{"formula": "monoclinic ZrO2", "case": "Ag_{Zr} center, charge 0, spin 1/2, about C1 symmetry, nucleus: Zr with 7 O at 2.05 to 2.29 Å, 2.12 Å from the atom with the most spin", "xc": "r2SCAN on HSE06 geometries", "remark": "a lower, rearranged state exists; the isotropic part is numerically unsure by about 3 MHz; the isotropic part lacks core polarization; in a test radical the isotropic part was over 25% off the all-electron value", "isotropic ⁹¹Zr HFCC [MHz]": 11.1}
{"formula": "zircon (ZrSiO4)", "case": "(Va_{O} + H_{i}) complex, charge -2, spin 1/2, about C1 symmetry, nucleus: Zr with 1 H at 1.87 Å and 6 O at 2.23 to 2.66 Å, with the most spin", "xc": "DD-PBE0 on HSE06 geometries", "remark": "hardly checked against measurements for such a metal; much of the isotropic part may be the PAW potential's error; the isotropic part is numerically unsure by about 3 MHz; the orbital term is left out, and may be large; the isotropic part lacks core polarization", "isotropic ⁹¹Zr HFCC [MHz]": 74.2}
{"formula": "ordered Hf0.5Zr0.5O2", "sg": "Pc, no. 7", "case": "(La_{Zr} + Sr_{Hf}) complex, polar orthorhombic phase, Hf and Zr in alternate (001) planes, charge 0, spin 1/2, about C1 symmetry, nucleus: Zr with 7 O at 2.11 to 2.19 Å, 2.14 Å from the atom with the most spin", "xc": "PBEsol on HSE06 geometries", "remark": "the defect's images may have set the spin's place; the isotropic part is numerically unsure by about 3 MHz; the isotropic part lacks core polarization", "isotropic ⁹¹Zr HFCC [MHz]": 7.60}
{"formula": "α-Al2O3", "case": "(La_{Al} + Zr_{Al}) complex, charge 0, spin 1/2, about C3 symmetry, nucleus: Zr with 6 O at 2.08 to 2.13 Å, part of the defect and with the most spin", "xc": "r2SCAN on HSE06 geometries", "remark": "hardly checked against measurements for such a metal; much of the isotropic part may be the PAW potential's error; the isotropic part is numerically unsure by about 3 MHz; the orbital term is left out, and may be large; the isotropic part lacks core polarization; in a test radical the isotropic part was over 25% off the all-electron value", "isotropic ⁹¹Zr HFCC [MHz]": 59.8}